We ran HSE06 hybrid DFT on Ga3In3P5As (P3m1, #156) and found that its calculated smallest direct gap is 1.094 eV.
When ZnMg3O (Pm-3m, #221) is calculated with LDA (VWN), the density of states within about 0.2 eV of the Fermi level is 0.228 states/eV per atom.